DFT results

PBE gives Ta₃NbO₁₀ (Pm, monoclinic) (shear strain of +4.5% between the [100] and [001] directions) a mean nearest-neighbour distance of 1.901 Å, a distance from oxygen to the closest atom in its first coordination shell of 1.799 Å and a maximum first-shell O–neighbour separation r_max of 2.240 Å.
PBEsol gives SiC₃ (Imm2, orthorhombic) ([100] axis strained by +3%, remaining dimensions unchanged) a mean nearest-neighbour distance of 1.630 Å, a distance from silicon to the closest atom in its first coordination shell of 1.852 Å and a maximum first-shell Si–neighbour separation r_max of 1.922 Å.
PBEsol gives sodium chromium oxide (C2/m, monoclinic) (cell parameters taken from NaVO₂) a mean nearest-neighbour distance of 2.080 Å and an average Cr-site bond length (6 nearest neighbors) of 1.999 Å.
PBEsol predicts that CoMnO3 (R-3) (+3% uniaxial strain along [0001], other dimensions held) has a mean nearest-neighbour distance of 1.886 Å, a distance from oxygen to the closest atom in its first coordination shell of 1.870 Å and a maximum first-shell O–neighbour separation r_max of 2.152 Å.
LDA gives HfZrAs₄ (Pmn2₁, orthorhombic) (+3% equibiaxial strain in (100), other strain components zero) a mean nearest-neighbour distance of 2.733 Å, a distance from zirconium to the closest atom in its first coordination shell of 2.805 Å and a maximum first-shell Zr–neighbour separation r_max of 3.027 Å.
PBEsol predicts that In3Ga3N4As2 (Cm) (+3% biaxial strain in the (001) plane, other dimensions held) has a mean nearest-neighbour distance of 2.099 Å, a distance from gallium to the closest atom in its first coordination shell of 1.957 Å and a maximum first-shell Ga–neighbour separation r_max of 2.783 Å.
PBE+D3(BJ) predicts that TaVO₅ (P2₁/m, monoclinic) (+3.6% equibiaxial strain in (001), other strain components zero) has a mean nearest-neighbour distance of 1.807 Å, a distance from oxygen to the closest atom in its first coordination shell of 1.584 Å and a maximum first-shell O–neighbour separation r_max of 2.043 Å.
PBEsol predicts that LiNbO3 (P21/c) (+3% uniaxial strain along [010], other dimensions held) has a mean nearest-neighbour distance of 1.913 Å, a distance from lithium to the closest atom in its first coordination shell of 1.931 Å and a maximum first-shell Li–neighbour separation r_max of 2.288 Å.
PBEsol predicts that ZrSi₂O₆ (C2, monoclinic) ([010] axis strained by +3.6%, remaining dimensions unchanged) has a mean nearest-neighbour distance of 1.668 Å, a distance from zirconium to the closest atom in its first coordination shell of 1.934 Å and a maximum first-shell Zr–neighbour separation r_max of 1.949 Å.
PBEsol gives RhPtAl₂ (P4/mmm, tetragonal) (cell parameters taken from RhNiAl₂) a mean nearest-neighbour distance of 2.518 Å and an average Pt-site bond length (8 nearest neighbors) of 2.556 Å.
PBE+D3(BJ) gives WSnS₃Se (P3m1, trigonal) (+2% equibiaxial strain in (0001), other strain components zero) a mean nearest-neighbour distance of 2.542 Å, a distance from tungsten to the closest atom in its first coordination shell of 2.476 Å and a maximum first-shell W–neighbour separation r_max of 2.476 Å.
PBE predicts that Cs₂AgCrCl₆ (P-3m1, trigonal) ([11-20] axis strained by +2%, remaining dimensions unchanged) has a mean nearest-neighbour distance of 2.675 Å, a distance from chlorine to the closest atom in its first coordination shell of 2.384 Å and a maximum first-shell Cl–neighbour separation r_max of 2.387 Å.
r2SCAN gives Mg₃Zn₅O₈ (Pm, monoclinic) ([001] axis strained by +2%, remaining dimensions unchanged) a mean nearest-neighbour distance of 1.981 Å, a distance from oxygen to the closest atom in its first coordination shell of 1.967 Å and a maximum first-shell O–neighbour separation r_max of 2.004 Å.
PBEsol gives Cd₂ZnS₃ (C2, monoclinic) (+2% equibiaxial strain in (001), other strain components zero) a mean nearest-neighbour distance of 2.424 Å, a distance from sulfur to the closest atom in its first coordination shell of 2.362 Å and a maximum first-shell S–neighbour separation r_max of 2.558 Å.
PBEsol gives PtNi3Ge4 (R3) (on the lattice of PtNi3Si4) a mean nearest-neighbour distance of 2.396 Å and an average Ge-site bond length (13 nearest neighbors) of 2.639 Å.
r2SCAN gives HfZr3N4 (Cmmm) (+2.25% shear strain between [100] and [001]) a mean nearest-neighbour distance of 2.245 Å, a distance from zirconium to the closest atom in its first coordination shell of 2.259 Å and a maximum first-shell Zr–neighbour separation r_max of 2.355 Å.
r2SCAN gives ThAu₂Ge₂ (P4/nmm, tetragonal) (cell parameters taken from ThPt₂Ge₂) a mean nearest-neighbour distance of 2.634 Å and a first-shell ⟨d⟩ at the Au site of 2.522 Å.
PBE predicts that rhombohedral cesium tribromogermanate (cell parameters taken from CsGeCl₃) has a mean nearest-neighbour distance of 2.872 Å and a first-shell ⟨d⟩ at the Br site of 2.622 Å.
PBE gives InAlPSb (P3m1, trigonal) (cell parameters taken from GaAlPSb) a mean nearest-neighbour distance of 2.486 Å and an average In-site bond length (4 nearest neighbors) of 2.632 Å.
PBEsol predicts that MnFe₂Pt₃Ni₆ (Pmm2, orthorhombic) (shear strain of +4.5% between the [001] and [100] directions) has a mean nearest-neighbour distance of 2.504 Å, a distance from manganese to the closest atom in its first coordination shell of 2.527 Å and a maximum first-shell Mn–neighbour separation r_max of 2.681 Å.
PBEsol predicts that a sheet of AlNbSe2Te2 has a mean nearest-neighbour distance of 2.612 Å, a thickness between the outermost atoms of 3.438 Å, an a-axis lattice constant of 3.350 Å, a b-axis lattice constant of 6.763 Å and an average Nb-site bond length (6 nearest neighbors) of 2.691 Å.
PBEsol predicts that an ultrathin sheet of stannous sulfide (biaxial in-plane strain ε = -0.75%) has a mean nearest-neighbour distance of 2.557 Å, a thickness between the outermost atoms of 2.880 Å, a distance from sulfur to the closest atom in its first coordination shell of 2.557 Å and a maximum first-shell S–neighbour separation r_max of 2.951 Å.
PBE predicts that CaSrTi2O6 (P4mm) (+3% biaxial strain in the (001) plane, other dimensions held) has a mean nearest-neighbour distance of 2.048 Å, a distance from strontium to the closest atom in its first coordination shell of 2.639 Å and a maximum first-shell Sr–neighbour separation r_max of 3.116 Å.
PBE predicts that an ultrathin sheet of W₂SeTe₃ (uniaxial strain of +3% in the sheet plane, transverse to the shortest primitive vector, no Poisson relaxation) has a mean nearest-neighbour distance of 2.653 Å, a thickness between the outermost atoms of 3.663 Å, a distance from selenium to the closest atom in its first coordination shell of 2.569 Å and a maximum first-shell Se–neighbour separation r_max of 2.573 Å.
PBE gives ScInN₂ (R-3m, rhombohedral) (+2% equibiaxial strain in (10-10), other strain components zero) a mean nearest-neighbour distance of 2.303 Å, a distance from scandium to the closest atom in its first coordination shell of 2.282 Å and a maximum first-shell Sc–neighbour separation r_max of 2.305 Å.
PBE gives Fe₃Pt₆Ni₂Ag (C2/m, monoclinic) (+2.4% equibiaxial strain in (010), other strain components zero) a mean nearest-neighbour distance of 2.698 Å, a distance from nickel to the closest atom in its first coordination shell of 2.708 Å and a maximum first-shell Ni–neighbour separation r_max of 2.855 Å.
PBE predicts that ScPb2TaO6 (Amm2) (+2% biaxial strain in the (001) plane, other dimensions held) has a mean nearest-neighbour distance of 2.055 Å, a distance from lead to the closest atom in its first coordination shell of 2.392 Å and a maximum first-shell Pb–neighbour separation r_max of 2.485 Å.
PBEsol predicts that rhombohedral cesium trichlorogermanate (R3m, rhombohedral) (cell parameters taken from CsGeBr₃) has a mean nearest-neighbour distance of 2.689 Å and an average Cl-site bond length (2 nearest neighbors) of 2.743 Å.
PBEsol gives BaZn₂PAs (P3m1, trigonal) (cell parameters taken from SrZn₂PAs) a mean nearest-neighbour distance of 2.574 Å and an average Ba-site bond length (6 nearest neighbors) of 3.102 Å.
PBEsol gives an ultrathin sheet of Hf₃TiS₈ (biaxial in-plane strain ε = -1%) a mean nearest-neighbour distance of 2.472 Å, a thickness between the outermost atoms of 2.988 Å, a distance from hafnium to the closest atom in its first coordination shell of 2.492 Å and a maximum first-shell Hf–neighbour separation r_max of 2.532 Å.
PBEsol gives LaNiIn₂ (Cmmm, orthorhombic) (shear strain of +2.25% between the [001] and [100] directions) a mean nearest-neighbour distance of 2.734 Å, a distance from indium to the closest atom in its first coordination shell of 2.503 Å and a maximum first-shell In–neighbour separation r_max of 2.795 Å.
PBEsol predicts that In₃AlGaP₅ (Cm, monoclinic) (cell parameters taken from In₃AlGaAs₅) has a mean nearest-neighbour distance of 2.506 Å and an average P-site bond length (4 nearest neighbors) of 2.563 Å.